Computed values

alpha-cristobalite SiO2 (101) surface carrying 4.9 × 10¹⁴ single silanols/cm², band of the C-C stretch of CH bonded to two C and Hf (the lower in wavenumber of 2 such; 2 modes per cell) at the reacting site after the step O-H* + HfCp2Cl2 → O-Hf(C5H5)2Cl* + HCl, 1.6 nm² cell
functional: rev-vdW-DF2
remark: not checked against measurements; the product may have lower forms
surface-normal component of the infrared intensity per cell: 1.6 km/mol

clean (2 × 1) Si(001) surface, band of the P-H stretch of PH2 bonded to Si (2 modes per cell) at the reacting site after the step PH3(g) → PH2* + H* (at the two atoms of one dimer (bare Si and bare Si)), 2.4 nm² cell
functional: GGA-PBEsol
remark: not checked against measurements; the product may have lower forms
surface-normal component of the infrared intensity per cell: 2.8 km/mol

Mo(110) with no preadsorbed species, band of the antisymmetric C-H stretch of CH3 bonded to Al (2 modes per cell) at the reacting site after the step AlMe3 → AlMe2* + Me*, 1.1 nm² cell
functional: r²SCAN+rVV10
remark: not checked against measurements; the product may have lower forms
surface-normal component of the infrared intensity per cell: 0.8 km/mol

clean alpha-Al2O3 (0001), band of the C-H stretch of CH3 bonded to Si (the higher in wavenumber of 2 such; one mode per cell) at the reacting site after the step SiMe3Cl → SiMe3* + Cl*, 1.4 nm² cell
functional: rev-vdW-DF2
remark: not checked against measurements; other bonds also changed, which the equation doesn't show; the product may have lower forms
surface-normal component of the infrared intensity per cell: 2.4 km/mol

Ru(0001) + 1/4 ML O (hcp hollows, 2×2), band of the C-C stretch of CH bonded to two C and two Ru (mixed with the bend of CH bonded to two C and two Ru; C-C stretch of CH bonded to two C and Ru; one mode per cell) at the reacting site after the step RuCp2 → C10H9Ru* + H* (RuCp2 dissociates at a C-H bond of a ring), 1.0 nm² cell
functional: rev-vdW-DF2
remark: not checked against measurements; the product may have lower forms
surface-normal component of the infrared intensity per cell: 1.9 km/mol

(10-10) surface of β-Si3N4 bearing 4.5 NH2 and 4.5 NH per square nanometer, band of the umbrella of CH3 bonded to N (6 modes per cell) at the reacting site after the step N-H* + Hf(NMe2)4 → N-Hf(NMe2)3* + HNMe2, 1.3 nm² cell
functional: rev-vdW-DF2
remark: not checked against measurements; the product may have lower forms
surface-normal component of the infrared intensity per cell: 2.2 km/mol

clean p(2×2)-reconstructed Ge(100) surface with asymmetric dimers, band of the Ge-O stretch of O bonded to Ge and Mo (one mode per cell) at the reacting site after the step MoO2Cl2 → MoO2Cl* + Cl*, 1.3 nm² cell
functional: GGA-PBEsol
remark: not checked against measurements; the product may have lower forms; rough, from few k-points
infrared band strength per cell, summed over the two in-plane axes: 310 km/mol

bare TiN(100), band of the Ti-O stretch of O bonded to Mo and Ti (the lower in wavenumber of 2 such; one mode per cell) at the reacting site after the step MoO2Cl2 → MoO2Cl* + Cl*, 1.2 nm² cell
functional: GGA-PBEsol
remark: not checked against measurements; the product may have lower forms
surface-normal component of the infrared intensity per cell: 0.1 km/mol

amorphous InGaZnO4 with 6.9 OH per nm², band of the bend of OH bonded to Ga and In (the 2nd highest in wavenumber of 3 such; one mode per cell) at the reacting site before the step O-H* + O-AlMe2* → (O)2AlMe* + CH4 (earlier: AlMe3 monomer binds at O-H and loses Me as CH4), 1.2 nm² cell
functional: GGA-PBEsol
remark: not checked against measurements; one small patch, and a learned potential made the glass
surface-normal component of the infrared intensity per cell: 30 km/mol

hydroxylated monoclinic HfO2(001) slab carrying 7.6 bridging OH groups per square nanometer, band of the Hf-O stretch of OH bonded to three Hf (one mode per cell) at the reacting site after the step O-H* + HfCl4 → O-HfCl3* + HCl, 1.1 nm² cell
functional: GGA-PBEsol
remark: not checked against measurements; the product may have lower forms; less sure, as it couples to atoms that were held
surface-normal component of the infrared intensity per cell: 4.1 km/mol

bare bixbyite In2O3(111), band of the In-O stretch of O bonded to In and Mo (2 modes per cell) at the reacting site after the step MoO2Cl2 → MoO2Cl* + Cl*, 1.8 nm² cell
functional: GGA-PBEsol
remark: not checked against measurements; other bonds also changed, which the equation doesn't show; the product may have lower forms; less sure, as it couples to atoms that were held
surface-normal component of the infrared intensity per cell: 15 km/mol

Ir(111) with no preadsorbed species, band of the symmetric Ru-O stretch of O bonded to Ir and Ru (one mode per cell) at the reacting site after the step RuO4 → RuO3* + O*, 1.0 nm² cell
functional: r²SCAN+rVV10
remark: not checked against measurements; the product may have lower forms
surface-normal component of the infrared intensity per cell: 2.0 km/mol

Al(111) with no preadsorbed species, band of the skeletal bend at CH bonded to two C and Ru (mixed with the bend of CH bonded to two C and Ru; skeletal bend at Ru bonded to four Al and five C; the higher in wavenumber of 2 such; 2 modes per cell) at the reacting site after the step RuCp2 → Ru(C5H5)* + C5H5*, 1.1 nm² cell
functional: GGA-PBEsol
remark: not checked against measurements; the product may have lower forms
surface-normal component of the infrared intensity per cell: 0.0 km/mol

AlN(10-10) with 1 ML OH atop surface Al and 1 ML H atop surface N (one per site), band of the Al-O stretch of OH bonded to Al and Hf (one mode per cell) at the reacting site after the step O-H* + Hf(NMe2)4 → O-Hf(NMe2)3* + HNMe2, 0.9 nm² cell
functional: GGA-PBEsol
remark: not checked against measurements; the product may have lower forms
surface-normal component of the infrared intensity per cell: 33 km/mol

clean Si0.75Ge0.25(001)(2×1), band of the wag of SiH2 bonded to two Si (mixed with the twist of SiH2 bonded to two Si; one mode per cell) at the reacting site after the step Si2H6(g) → Si2H5* + H* (at the two atoms of one dimer (bare Si and bare Si)), 2.4 nm² cell
functional: r²SCAN+rVV10
remark: not checked against measurements; the product may have lower forms
surface-normal component of the infrared intensity per cell: 1.4 km/mol

bare β-Ga2O3(010), band of the C-H stretch of CH3 bonded to Si (mixed with the antisymmetric C-H stretch of CH3 bonded to N; one mode per cell) at the reacting site after the step SiMe3(NMe2) → SiMe3* + NMe2*, 1.4 nm² cell
functional: GGA-PBEsol
remark: not checked against measurements; the product may have lower forms
surface-normal component of the infrared intensity per cell: 1.1 km/mol